Crystal & Space group & Case & Functional & Remark & Result \\
\hline
Ti$_{4}$CN$_{3}$ & R-3m, #166 & under biaxial strain of -1.5% in the (0001) plane & DFT-PBE & - & electronic DOS in a window of about ±0.2 eV centered on the Fermi energy 0.364 states/eV per atom; strain energy 8.147 meV/atom; average in-plane normal stress (+ tensile, − compressive) -8.991 GPa \\
ordered Ge$_{0.5}$Sn$_{0.5}$O$_{2}$ & Cmmm, #65 & - & WC & - & theoretical bandgap 0.92 eV \\
Cs$_{4}$BiNbBr$_{12}$ & R-3m, #166 & - & PET-OMat-S (machine-learned potential) & - & Voigt–Reuss–Hill shear modulus 2.64 GPa; modulus of elasticity (Hill average) 6.62 GPa; elastic tensor component C$_{11}$ 9.85 GPa; elastic tensor component C$_{12}$ 3.82 GPa; elastic tensor component C$_{13}$ 1.97 GPa; elastic tensor component C$_{33}$ 6.54 GPa \\
BaSnZr$_{2}$O$_{6}$ & P4/mmm, #123 & - & SCAN & - & theoretical bandgap 3.12 eV \\
InCu$_{3}$O$_{2}$ & R-3m, #166 & under biaxial strain of +1.2% in the (0001) plane & CHGNet 0.3.0 (machine-learned potential) & - & atomic volume 15.0 Å³/atom \\
CrNi3Tl2Se4 & P-4m2 & +1% uniaxial strain along [001] & DFT-r2SCAN & doubtful & theoretical bandgap 0.00 eV \\
MoRh$_{3}$ & Pm-3m, #221 & same cell size and shape as NbRh$_{3}$ & PBEsol+SOC & - & theoretical bandgap 0.00 eV \\
Cs2ClBr & P4mm & -1% biaxial strain in the (001) plane & PET-OMAD-S (machine-learned potential) & - & atomic volume 35.3 Å³/atom \\
Ti$_{5}$Al$_{2}$C$_{3}$ MAX phase & - & +0.5% strain applied along the [0001] axis & PET-MAD-S 1.6 (machine-learned potential) & - & strain energy 0.262 meV/atom; stress along the uniaxial loading direction (positive for tension) 1.297 GPa \\
WCu & R-3m, #166 & - & DFT-PBEsol & - & mass per unit volume 14.74 g/cm^3; mean nearest-neighbor separation 2.678 Å; cell length a 2.678 Å; unit-cell parameter c 13.46 Å; mean distance d$_{avg}$ of the 12 nearest atoms from the W site 2.701 Å \\
ordered Ge$_{0.5}$Si$_{0.5}$O$_{2}$ & P2$_{1}$, #4 & -0.8% strain applied along the [001] axis & PBE0@PBE & - & theoretical bandgap 6.88 eV \\
TiRh2CuAl8 & Cmmm & +3% uniaxial strain along [001] & PET-OMAD-S (machine-learned potential) & - & strain energy 8.969 meV/atom; stress along the uniaxial loading direction (positive for tension) 5.364 GPa \\
AlBN2 & P-62m & - & rev-vdW-DF2 & - & atomic volume 11.1 Å³/atom \\
Ru$_{3}$Cu$_{4}$Al$_{3}$ & Pm, #6 & - & vdW-DF-cx & - & electronic DOS in a window of about ±0.2 eV centered on the Fermi energy 0.534 states/eV per atom \\
Ru$_{2}$Nb$_{3}$N$_{5}$ & R-3m, #166 & - & DFT-PBE & - & cell length a 3.202 Å; unit-cell parameter c 35.29 Å; mass per unit volume 8.761 g/cm^3; mean nearest-neighbor separation 2.153 Å \\
InBNP & P3m1 & on the lattice of GaBNP & DFT-HSE06 & - & theoretical bandgap 1.20 eV \\